{"formula": "SiBrCl adsorbed on Si-terminated tetragonal MoSi2(112)", "xc": "rev-vdW-DF2", "shortest bond from adsorbate Si to surface Si [angstrom]": 2.28, "smallest bond length between Si of the adsorbate and Mo of the surface [angstrom]": 2.54, "Cl–Si bond length in the adsorbate [angstrom]": 2.10, "Si–Br bond length in the adsorbate [angstrom]": 2.26}
{"formula": "SiIOH adsorbed on Si-terminated Mo3Si(110)", "xc": "rev-vdW-DF2", "shortest bond from adsorbate Si to surface Si [angstrom]": 2.40, "smallest bond length between Si of the adsorbate and Mo of the surface [angstrom]": 2.44, "smallest bond length between I of the adsorbate and Mo of the surface [angstrom]": 2.97, "O–H bond length in the adsorbate [angstrom]": 0.97, "O–Si bond length in the adsorbate [angstrom]": 1.65, "Si–I bond length in the adsorbate [angstrom]": 2.66}
{"formula": "SiF₃ on the Si-terminated C49-TiSi₂(021) surface (a < c < b)", "xc": "rev-vdW-DF2", "shortest bond from adsorbate Si to surface Si [angstrom]": 2.33, "longest F-Si bond length in the adsorbate [angstrom]": 1.61}
{"formula": "SiH3SiH2 adsorbed on Si-terminated NbSi2(10-12)", "xc": "rev-vdW-DF2", "remark": "some starts fell apart, so it may be short-lived", "shortest bond from adsorbate Si to surface Si [angstrom]": 2.31, "smallest bond length between Si of the adsorbate and Nb of the surface [angstrom]": 2.61, "smallest bond length between H of the adsorbate and Nb of the surface [angstrom]": 1.90, "longest Si-H bond length in the adsorbate [angstrom]": 1.74, "Si-Si bond length of the adsorbed species [angstrom]": 2.56}
{"formula": "atomic Si adsorbed on Ni/Si-terminated NiSi(111) precovered with 2.6 Si per nm²", "case": "1.54 nm² cell", "xc": "rev-vdW-DF2", "shortest bond from adsorbate Si to surface Si [angstrom]": 2.50, "smallest bond length between Si of the adsorbate and Ni of the surface [angstrom]": 2.53}
{"formula": "SiHBr2 adsorbed on Si-terminated ZrSi2(021) (axes c < a < b)", "xc": "rev-vdW-DF2", "shortest bond from adsorbate Si to surface Si [angstrom]": 2.31, "smallest bond length between Si of the adsorbate and Zr of the surface [angstrom]": 2.98, "smallest bond length between H of the adsorbate and Zr of the surface [angstrom]": 2.15, "Br–Si bond length in the adsorbate [angstrom]": 2.23, "Si–H bond length in the adsorbate [angstrom]": 1.56}